Simulation summary

At the HSE06 with spin–orbit coupling level, electrons in the conduction band of BaBeSiO<sub>4</sub> in Cm shows a S (600 K, doping 1e+18 cm⁻³) of -493 μV K⁻¹, a S (600 K, doping 1e+19 cm⁻³) of -297 μV K⁻¹ and a S (600 K, doping 1e+20 cm⁻³) of -123 μV K⁻¹.
At the HSE06 with spin–orbit coupling level, electrons in the conduction band of In<sub>2</sub>Te<sub>5</sub> in C2/m shows a S (600 K, doping 1e+18 cm⁻³) of -525 μV K⁻¹, a S (600 K, doping 1e+19 cm⁻³) of -330 μV K⁻¹, a S (600 K, doping 1e+20 cm⁻³) of -158 μV K⁻¹ and a S (600 K, doping 1e+21 cm⁻³) of -51 μV K⁻¹.